[r2SCAN] NaMoO3F (P21/m): net magnetization = 0.00 μB per atom